At the DFT (r2SCAN) level, the ZrGa2Al(100) surface in I-4m2, #119 (7.7 Å slab) shows a D(E) averaged from about 0.2 eV below to about 0.2 eV above E_F of 0.495 states/eV per atom.

At the PET-MAD-S 1.6 (machine-learned potential) level, MgY3Pd2CuAl2 in Amm2, #38 shows an average volume per atom of 20 A^3/atom.

At the vdW-DF2 level, the Nb4WGe3(100) surface in I4/mcm, #140 (10.0 Å slab) shows a D(E) averaged from about 0.2 eV below to about 0.2 eV above E_F of 0.776 states/eV per atom.

According to DFT (r2SCAN), an Al substitutional on Zn in Ca3Pt7Zn2 in C2/m, #12 (1 of 6 replaced) has a lattice parameter along the a axis of 9.485 angstrom, a lattice parameter b of 5.476 angstrom, a lattice constant c of 8.965 angstrom, a ⟨d_NN⟩ (dopant site, 6-fold coordination) of 2.523 angstrom and a per-atom volume change ΔV/V_0 of 0.095 %.

At the DFT (r2SCAN) level, neutral interstitial Ca in CaRuO4 in I41, #80 (supercell size: 24 atoms, reference: pure elements) shows a formation enthalpy of -3.0 eV.

According to DFT (r2SCAN), PtSe2 in Pa-3, #205 has a bulk modulus K of 123 GPa.

According to DFT (r2SCAN), a neutral La vacancy in LaPt3Al2 in Cmcm (24-atom cell) has a D(E) averaged from about 0.4 eV below to about 0.4 eV above E_F of 0.363 states/eV per atom.

According to DFT (r2SCAN), the LiFeCl4(100) surface in I-4, #82 (11.1 Å slab) has an electron affinity (EA) of 6.4 eV.

Experiment gives Fe3NiN (Pm-3m) a = 3.79 Å (cubic antiperovskite). According to DFT (r2SCAN), γ′-Fe3NiN has a lattice parameter along the a axis of 3.776 angstrom, a D_calc of 7.411 g/cc, a nearest-neighbor distance averaged over all atoms of 2.044 angstrom and an average distance between Ni and its 12 nearest neighbours of 2.670 angstrom.

At the DFT-PBEsol level, an In substitutional on Si in Bi2Si2O7 in C2/m, #12 (1 of 6 replaced) shows a ΔE_sub of 6.0 eV.

At the DFT-PBEsol level, YScPd2 in Fm-3m shows a bulk modulus K of 110 GPa.

According to PET-OMAD-S (machine-learned potential), MgY5Sc4 in P4/mmm, #123 has a ΔH_f of 0.0 eV atom⁻¹.

According to DFT-PBEsol, CoNi2Cu in R-3m, #166 has an average volume per atom of 11 A^3/atom.

According to HISS, Sr3Al2Hf3O12 in R3, #146 has a calculated widest band gap in the vicinity of the Fermi level of 6.659 eV and a calculated E_gap (HOMO-LUMO) of 6.659 eV.

According to DFT-PBEsol, the MgAg2TeSe4(110) surface in Imma, #74 (8.3 Å slab) has a nearest-neighbor distance averaged over all atoms of 2.686 angstrom, a distance between the top and bottom atomic planes of the slab of 5.622 angstrom and a minimum distance between any two atoms of 2.594 angstrom.

According to PET-OMAD-S (machine-learned potential), CsRbPdSe2 in Imm2, #44 has a bulk modulus K of 28 GPa.

According to DFT-PBEsol, the (100) surface of Ir3Zn in I4/mmm (9.6 Å film) has a vacuum work function of 5.4 eV.

At the DFT (r2SCAN) level, a neutral vacant Hf site (site 1 of 3) in Hf3TaAl2C2 in P3m1, #156 (32 atoms per supercell) shows a mean radial shift ⟨Δr⟩ of the defect's first neighbours (negative if inward) of 0.090 angstrom and a largest displacement of a host atom of 0.090 angstrom.

At the SG4 level, a Zn substitutional on Al in Ir3RhAl4 in I4/mmm, #139 (1 of 16 replaced) (remark: doubtful: it includes the strain energy of another functional's geometry) shows a ΔE_sub of 0.9 eV.

At the rVV10 level, a sheet of Sr2SnI6 in C2/m (1 layer) shows an ionisation energy of 6.3 eV.

According to DFT (r2SCAN), a neutral H interstitial in Mg14ZnGa in P-6m2 (48-atom cell, from the pure elements) has a formation enthalpy of 0.2 eV.

According to r²SCAN+D3(BJ)-ATM, a 2D slab of ZrSSe in Pmn21, #31 (thickness of 3 layers) has a cleaving energy of 0.3 J/m².

According to SevenNet-l3i5 (machine-learned potential), HfNiGe in F-43m, #216 has a modulus of rigidity (Hill average) of 37.16 GPa, a Young's modulus (Voigt–Reuss–Hill average) of 102.2 GPa, an elastic constant C11 of 196.6 GPa, an elastic constant C12 of 105.1 GPa, an elastic constant C44 of 32.33 GPa and a Poisson's ratio (Voigt–Reuss–Hill average) of 0.374.

According to hybrid DFT (HSE06), the (100) surface of AuAg2Sn in I-4m2 (6.5 Å film) has a D(E) averaged from about 0.2 eV below to about 0.2 eV above E_F of 0.264 states/eV per atom.